First-principles data

When Sr2HfPbO6 (strontium hafnium lead oxide) (#12) is calculated with MACE-MPA-0 (machine-learned potential) (remark: without LO-TO splitting), the highest optical phonon frequency at Γ is 708 cm⁻¹.

When CdHgSSe (#156) is calculated with PET-OMAD-S+D3(BJ) (machine-learned potential) (remark: without LO-TO splitting), the highest optical phonon frequency at Γ is 271 cm⁻¹.

We ran PBEsol on AgAlSSe (#9) and found that its computed direct gap E_g,dir is 1.423 eV.

We ran WC on Ba2GaVO6 (barium gallium vanadium oxide) (#25) (remark: doubtful) and found that its average electron effective mass is 1.04 mₑ.

When Ba2LaCo3O7 (barium lanthanum cobalt oxide) (#47) is calculated with vdW-DF2, the V/N is 14.9 Å^3/atom.

We ran r2SCAN on ordered PtSi0.25Ge0.75 (#6) and found that its N(E) within ~0.2 eV of E_F is 0.233 states/eV per atom.

When hexagonal close-packed Sn (under 1.5 GPa) is calculated with BLYP (remark: without LO-TO splitting), the highest optical phonon frequency at Γ is 76 cm⁻¹. As measured, Sn (β-Sn, I41/amd) at ambient pressure has a highest zone-centre phonon of 132.5 cm⁻¹ (Γ5 mode, neutron scattering).

When CuMgSe2 (copper magnesium selenide) (#160) is calculated with r2SCAN, the E_form is -0.73 eV/atom.

We ran PBE+rVV10L on MgCo6Ge6 (magnesium cobalt germanide) (#191) and found that its N(E) within ~0.4 eV of E_F is 0.602 states/eV per atom.

We ran PBE on ordered PtGe0.25Si0.75 (#6) and found that its unit-cell edge length a is 5.712 Å, its b-axis lattice constant is 3.649 Å, its lattice constant c is 6.048 Å, its density is 12.35 g/cm3, its mean nearest-neighbour distance is 2.447 Å and its conventional unit cell angle β is 90.20 °.

When tetragonal WO3 (#130) ((001) in-plane biaxial strain of +2.4%) is calculated with PBEsol, the computed bandgap is 0.54 eV. In experiments on unstrained WO3 (monoclinic I (γ-WO3), P21/c), the band gap is 2.79 eV (powder, sheet-like crystals, mainly {002} facets).

We ran TPSS on TiMoN2 (titanium molybdenum nitride) (#187) and found that its E_form is -0.91 eV/atom.

We ran PBEsol on Y3AlN4 (yttrium aluminum nitride) (#215) (remark: doubtful) and found that its total (electronic + ionic) dielectric constant is 12.3.

We ran PBE+D3(BJ) on HfSn3S8 (hafnium tin sulfide) (#10) (remark: doubtful: the gap is so narrow that the bands may be crossed or inverted) and found that its computed bandgap is 0.12 eV.

When ordered Mg0.25Zn0.75O (#38) (-1% strain applied along the [100] axis) is calculated with PBEsol, the V/N is 12.4 Å^3/atom.

We ran PBE+D3(BJ) on NbWS2Te2 (#156) and found that its N(E) within ~0.2 eV of E_F is 0.636 states/eV per atom.